Computed values

formula  space group  system  theory  remark  result  measured
hexagonal ruthenium metal  P6_3/mmc  hop of a single Ag impurity into an adjacent Ru vacancy, d = 2.64 Å, Δ(x, y, z) = (0.33, 0.67, 0.5) in fractional coordinates  DFT-PBEsol  not checked against measurements  energy barrier E_b 1.48 eV  -
a-InGaZnO4 model prepared by cooling at 3 K/ps  -  nearest metal to an H on metal at interstitial H (charge -1)  HSE06 ΔSCF on r2SCAN geometries  not checked against measurements; a learned potential made the glass; without the cell's charged background, about 0.2 eV higher per unit of positive charge; most sites include a lasting rearrangement of the glass; most sites probably have a lower form  average Zn 2p BE shift for the 10 sites with 3 O and 1 H nearest neighbors (vs. the Zn mean in the defect-free film) -0.04 eV; average Zn 2p BE shift for the 5 sites with 4 O and 1 H nearest neighbors (vs. the Zn mean in the defect-free film) -0.14 eV  -
gold  -  migration of the F interstitial, path: the lowest for long-range travel  DFT-r2SCAN  the same calculation in PBEsol missed its lab check  lowest eigenvalue of the saddle-point elastic dipole tensor relative to the orientation-averaged ground state (positive for lattice expansion) -1.6 eV; second-largest eigenvalue of the migration dipole tensor P_sad − ⟨P_gs⟩, ground state averaged over its orientations, positive sign for dilation 0.2 eV; largest principal value of the saddle-point elastic dipole tensor relative to the orientationally averaged ground-state dipole tensor (positive for lattice expansion) 0.2 eV  -
isolated neutral Pd–W atom pair  -  lowest electronic state found, relative to the separated-atom limit  scalar-relativistic LDA  not checked against measurements  V(r = 0.4 Å) 7646.8 eV; V(r = 0.45 Å) 5288.4 eV; V(r = 0.5 Å) 3728.8 eV; V(r = 0.6 Å) 2000.8 eV; V(r = 0.7 Å) 1139.9 eV; V(r = 0.8 Å) 661.0 eV  -
α-stannous oxide  P4/nmm  interstitial Co (Co_{i})  r2SCAN+rVV10  a lower state may be missing  unpaired electron number in the q = +1 state 2; m_loc(Co), q = +1, PAW-sphere projection 1.59 Bohr magnetons  -
hexagonal tantalum disilicide  P6_222  -  DFT-r2SCAN  -  E_f -0.45 eV atom⁻¹  formation enthalpy -119.3 kJ/mol (hexagonal)
cubic rhodium aluminide  Pm-3m  free-standing (110) slab, 0.42 nm thick,, 2 monolayers, 300 K, transport along [001]  PBEsol on rescaled r2SCAN geometries  not checked against measurements  width-normalised ballistic conductance for a chemical potential shift of -0.2 eV 5.47 G₀/nm; width-normalised ballistic conductance for a chemical potential shift of -0.1 eV 5.13 G₀/nm; width-normalised ballistic conductance for a chemical potential shift of +0.1 eV 4.73 G₀/nm; width-normalised ballistic conductance for a chemical potential shift of +0.2 eV 4.86 G₀/nm  -
amorphous multicomponent oxide with In, Ga and Zn cations in a mole ratio of 1:2:1  -  In atom (bonded to 5 O; 2.62 Å from the defect) at an O vacancy holding two H (charge +2; as one H on metal and a hydroxyl; the missing O was bonded to 1 Ga and 3 Zn; nearest metals Zn at 1.8 Å, Zn at 1.9 Å, Zn at 2.1 Å, Ga at 2.4 Å and In at 3.4 Å)  DFT-r2SCAN  such values missed their lab check, which had only other elements; a learned potential made the glass  indium-115 quadrupolar coupling C_Q 181 MHz; asymmetry parameter η of the electric field gradient tensor 0.36  -
free-standing (01-11) film of 2 cation layers cut from hexagonal (P-3m1) La2O3  -  indexed with a = 3.9 Å, b = 3.9 Å, c = 6.1 Å, no adsorbates  HSE06 on r2SCAN+rVV10 geometries  not checked against measurements; the k-mesh can miss a band edge  mean electron affinity χ of the two faces, referenced to the bulk conduction band minimum 0.46 eV  -
gaseous triethoxoantimony (Sb(OEt)3)  -  O atom (bonded to C and Sb; one of 3 alike), molecule in vacuo  RPBE ΔSCF on r2SCAN+rVV10 geometries  its lab check passed, but lacked some of these elements  binding energy E_b of the oxygen 1s level with respect to the vacuum level on a scale anchored to one measured peak 536.84 eV; O 1s binding energy shift relative to O bonded to 2 H in gas-phase H2O -3.06 eV  -
KCu4S3  P4/mmm  r2SCAN structure  PBEsol + Boltzmann transport with a constant relaxation time  the same calculation in r2SCAN missed its lab check on Hall coefficients for a constant mean free path; so anisotropic that a polycrystal's value can lie far from the mean  ordinary low-field Hall coefficient R_H for B ∥ a at 295 K (negative for electrons) 10.5 ×10⁻¹⁰ m³/C; normal Hall coefficient at 295 K in a weak magnetic field parallel to c (negative for n-type conduction) 2.32 ×10⁻¹⁰ m³/C; direction-averaged initial slope dρ_H/dB of the ordinary Hall resistivity at 295 K (negative if electron-like) 7.74 ×10⁻¹⁰ m³/C  -
rutile (titania)  -  H-H pair (H_{i}–H_{i}), charge +2, C1 symmetry, atom: one of the defect's two H, with 1 O as neighbours  DFT-r2SCAN  the perfect host has unstable modes in r2SCAN  on-site IFC along the stiffest principal axis (rest of the lattice fixed) 42.6 eV/Å²; on-site IFC (intermediate axis, other atoms fixed) 4.06 eV/Å²; on-site force constant along the softest direction (all other atoms fixed) 2.08 eV/Å²; ΔZPE (H − D, harmonic approximation) 92 meV  -
silicon  -  O-N pair (O_{i}–N_{i}), charge 0, spin 1/2, about Cs symmetry, nucleus: Si with 4 Si at 2.34 to 2.36 Å, 3.78 Å from the atom with the most spin, mean of 2 alike  DD-PBE0 on HSE06 geometries  this charge is never the stable one  ∫(ρ↑ − ρ↓) dV over the atom's Voronoi cell 0.031 electrons  -
the gas-phase dissociative ionization e⁻ + TaCl4(OiPr) → TaCl3(OiPr)⁺ + Cl + 2 e⁻  -  -  B2GP-PLYP-D3(BJ)//ωB97X-D3(BJ)  not checked against measurements  thermochemical onset at 0 K 10.14 eV  -
the gas-phase reaction CH3CH(CH3)OH → CH3CHCH2 + H2O  -  -  r2SCAN+rVV10//PBE0-D3(BJ)  the same calculation in ωB97M-V missed its lab check on main-group barriers  one-step enthalpy of activation, 298 K 246.6 kJ/mol  -
antiphase boundary on (1 1 1) with displacement vector 1/2[1 -1 0] in L12 Al3Lu  -  -  LAK + Landauer transport  the same calculation in r2SCAN missed its lab check on pure metals' clean boundaries  resistance-area product 1.21 fΩ m²; mean probability of electron backscattering at the interface 39.6 %; area-normalised Landauer conductance, G/A 0.3263 ×10¹⁵ S/m²  -
Si2H6* -> SiH3SiH2* + H* on PtSi(011) with Si termination, in the b < a < c setting  -  -  RPBE//rev-vdW-DF2  not checked against measurements  ΔE_r (each adsorbed species calculated separately) -1.36 eV  -
RhCl(CO)2 + O → RhCl(CO) + CO2 reaction with all species adsorbed on Rh(111)  -  -  harmonic transition-state theory on rev-vdW-DF2  this method missed its lab check on barriers; the saddle is only one stage's, and another may be higher; a lower path, on which other bonds change too, may exist; DFT didn't follow the whole path  log10 of the forward rate constant in s⁻¹ at 200 °C, per site at unit coverages -4.0; log10 of the forward rate constant in s⁻¹ at 300 °C, per site at unit coverages -0.9; log10 of the forward rate constant in s⁻¹ at 400 °C, per site at unit coverages 1.3; common logarithm of the rate constant of the back reaction in s⁻¹ per site, at 300 °C and unit coverages 2.1  -
Si at the Cu(111)/β-Si3N4(0001) coincidence interface  -  A = 0.50 nm² per solute, coincidence lattice of 9:1 surface meshes, azimuthal rotation 0°, Si3N4 strained by -0.3% and -0.3%  DFT-PBEsol  the same calculation in r2SCAN missed its lab check; an idealized interface, with no sites tried inside the Si3N4; the conductor would break within itself first; the fracture surfaces are metastable  free-surface minus interface segregation energy per solute atom (Rice-Wang, negative = embrittling), with the solute on the Cu fracture surface -0.13 eV  -
tetragonal Pt3Sb  I4/mmm  r2SCAN-relaxed structure  LAK + Boltzmann transport with a constant mean free path  the same calculation in r2SCAN missed its lab check; so anisotropic that a polycrystal's value can lie far from the mean  ordinary low-field Hall coefficient R_H for B ∥ a at 295 K (negative for electrons) 21.0 ×10⁻¹⁰ m³/C; normal Hall coefficient at 295 K in a weak magnetic field parallel to c (negative for n-type conduction) 8.87 ×10⁻¹⁰ m³/C; direction-averaged initial slope dρ_H/dB of the ordinary Hall resistivity at 295 K (negative if electron-like) 17.0 ×10⁻¹⁰ m³/C  -
bare Cu(111) slab  -  reaction C4H9S* + H2O → BuSH + OH* at a full inhibitor layer of butanethiol (bound by BuSH → C4H9S* + ½ H2; 6.1 per nm²), 1.48 nm² supercell  optB88-vdW//r2SCAN+rVV10  r2SCAN+rVV10 missed its lab check on layers' densities and losses  energy of the adsorbed products relative to the separated reactants 0.78 eV; ΔE_r for non-interacting reactants going to non-interacting products 1.76 eV; E(separated products) − E(separated reactants), with the surface annealed 1.52 eV; energy of desorption of the volatile product 0.98 eV  -
Ti–O bond cleavage in Ti(OH)2F-OTi(OH)3 (a cluster model of TiO2) by H3PO4 in aqueous solution  -  microsolvated by 3 extra waters, 1 mol/L etchant, metal binds the entering ligand first  ωB97M-V/SMD//B3LYP-D4  this method missed its lab check; rough, as its top isn't a saddle; the metal has fewer neighbors than in many solids, so may react far more easily than its film; the metal may hold too few waters; ωB97M-V's barriers on metals are below measured ones; forms with a further bridge, which can be much lower, were left out  Gibbs free energy barrier at 25 °C (largest rise from the reactants or any preceding minimum, including off-path minima) 57.0 kJ/mol; common logarithm of the transition-state theory (TST) rate per bond per second in 1 molar etchant at 25 °C 2.8  -
non-crystalline Al2O3 layer over a non-crystalline InGaZnO4 underlayer  -  O atom (bonded to 1 Ga at 1.78 Å and 2 Zn at 1.95 to 1.96 Å; 4.0 Å from the defect's centre; 1.3 Å into the amorphous InGaZnO4 from the interface) at an O vacancy with added N (charge +2; spin moment 1 μB; 2.6 Å into the amorphous InGaZnO4 from the interface) in a stack  PBEsol ΔSCF on HSE06 geometries  atoms' shifts narrowly missed their lab check; one small model of the interface; includes a wider rearrangement of the stack; atoms move off their sites  O 1s binding energy shift due to initial-state effects, relative to the line averaged over the interior of the amorphous InGaZnO4 before the defect is introduced 0.35 eV; screening contribution to the O 1s binding-energy shift with respect to the average inside the a-InGaZnO4 without the defect 0.36 eV  -
parallel bilayer of WSi2N4 on MoSi2N4 in AbBcBbA CaAbAaC stacking  -  site order bottom to top, uppercase = anion, coherently strained layers  HSE06 on r2SCAN+rVV10 geometries  not checked against measurements  calculated VBM–CBM gap 1.94 eV  -